Relaxed structures from a DFT study of Lu on Hf's site next to Zr on Hf's site in HfO2 (P21/c)

They can include metastable forms, forms that only their symmetry keeps from distorting, and reference structures, such as a clean host or a free molecule. Many lattices were held, and may come from another functional. Learned potentials proposed many of the starting structures, and made any amorphous part.

A supercell with the defect (46 Hf, 1 Lu, 96 O and 1 Zr atoms, charge -1), relaxed in r2SCAN:
144
Lattice="-4.2489 10.3633 -5.2169 4.2489 10.3633 5.2169 11.0918 -5.1816 -5.2374" pbc="T T T"
Lu 7.723 5.367 -8.938
O 6.095 6.558 -7.896
O 6.592 3.787 -7.707
O 6.674 9.043 -7.734
O 8.478 0.87 -7.041
O 3.345 6.033 -7.02
O 8.508 6.069 -6.954
O 8.476 11.243 -7.035
Hf 5.089 4.971 -6.755
Hf 5.09 10.139 -6.757
Hf 7.294 2.367 -6.321
Hf 7.299 7.544 -6.32
Hf 2.19 7.551 -6.313
O 9.007 -1.706 -6.038
O 9.016 3.449 -6.037
O 3.908 3.457 -6.034
O -1.205 8.639 -6.03
O 3.913 8.632 -6.039
O 9.02 8.654 -6.036
O 10.799 -3.886 -5.404
O 5.73 1.255 -5.344
O 10.845 1.263 -5.35
O 0.631 6.423 -5.34
O 5.728 6.431 -5.317
O 10.858 6.444 -5.337
O 0.635 11.604 -5.343
O 5.724 11.617 -5.344
O 10.84 11.6 -5.348
O 6.225 3.926 -5.111
O 1.115 9.098 -5.114
O 6.219 9.11 -5.119
O 8.043 1.718 -4.416
O 2.931 6.911 -4.412
O 8.03 6.927 -4.394
O 2.932 12.087 -4.417
O 8.036 12.082 -4.427
O -2.17 12.167 -4.445
Hf 9.762 2.809 -4.151
Hf 9.757 13.165 -4.153
Hf 9.78 -2.389 -4.144
Hf 4.657 2.81 -4.142
Hf -0.447 7.983 -4.128
Hf 4.657 7.988 -4.141
Hf 9.765 7.987 -4.148
Zr -0.472 13.173 -4.138
Hf 4.651 13.167 -4.143
Hf 6.874 0.211 -3.704
Hf 11.979 0.224 -3.716
Hf 1.76 5.396 -3.7
Hf 6.868 5.4 -3.705
Hf 11.981 5.401 -3.715
Hf 1.756 10.571 -3.696
Hf 6.869 10.576 -3.71
Hf 11.984 10.576 -3.72
Hf 6.869 15.761 -3.708
O 8.592 -0.875 -3.427
O 3.488 4.327 -3.437
O 8.589 4.319 -3.434
O -1.542 9.468 -3.384
O 3.491 9.504 -3.43
O 8.59 9.498 -3.429
O 3.477 14.677 -3.429
O 8.581 14.681 -3.438
O 5.304 1.334 -2.733
O 10.407 1.336 -2.739
O 0.189 6.512 -2.721
O 5.302 6.523 -2.722
O 10.405 6.512 -2.736
O 0.207 11.692 -2.709
O 5.306 11.698 -2.734
O 10.409 11.668 -2.747
O 5.294 16.881 -2.734
O 5.792 -1.338 -2.506
O 5.793 3.846 -2.509
O 10.897 3.847 -2.517
O 0.677 3.853 -2.503
O 0.743 9.023 -2.488
O 5.797 9.028 -2.507
O 10.902 9.019 -2.514
O 0.686 14.225 -2.484
O 5.787 14.207 -2.508
O 2.503 0.864 -1.807
O 7.614 0.86 -1.809
O 7.606 6.039 -1.8
O 2.507 6.057 -1.81
O 12.719 6.054 -1.826
O 2.519 11.241 -1.808
O 7.614 11.228 -1.811
O 2.505 16.41 -1.807
Hf 4.22 -0.222 -1.527
Hf -0.894 4.964 -1.519
Hf 4.232 4.973 -1.532
Hf 9.333 4.966 -1.536
Hf -0.896 10.142 -1.521
Hf 4.227 10.15 -1.532
Hf 9.337 10.146 -1.54
Hf -0.896 15.33 -1.518
Hf 4.221 15.327 -1.531
Hf 1.328 2.376 -1.087
Hf 6.437 2.371 -1.096
Hf 11.54 2.376 -1.106
Hf 1.331 7.559 -1.089
Hf 6.438 7.557 -1.093
Hf 11.553 7.557 -1.1
Hf 1.326 12.737 -1.087
Hf 6.442 12.74 -1.096
Hf 1.314 17.925 -1.089
O 3.056 3.479 -0.851
O 8.162 3.45 -0.826
O 13.227 3.48 -0.825
O 3.057 8.643 -0.811
O 8.16 8.636 -0.822
O 3.049 13.823 -0.811
O 4.867 6.443 -0.112
O 9.977 6.439 -0.127
O 4.875 11.619 -0.125
O 0.193 19.404 0.044
O 0.242 3.94 0.107
O 5.379 3.938 0.093
O 10.462 3.928 0.099
O 0.242 9.108 0.114
O 5.368 9.109 0.1
O 10.469 9.109 0.099
O 0.251 14.281 0.116
O 5.364 14.282 0.107
O 2.069 6.915 0.809
O 7.18 6.907 0.803
O 12.286 6.91 0.796
O 2.08 12.079 0.803
O 7.185 12.088 0.801
O 2.069 17.262 0.8
Hf 3.793 7.994 1.083
Hf 8.903 7.988 1.075
Hf 3.794 13.169 1.084
Hf 6.004 5.399 1.521
Hf 6.007 10.58 1.513
O 2.624 4.354 1.794
O 2.609 9.494 1.799
O 7.732 9.496 1.789
O 2.612 14.668 1.803
O 4.438 6.526 2.498
O 4.444 11.695 2.476
O 4.934 9.035 2.697
Hf 3.354 10.146 3.695
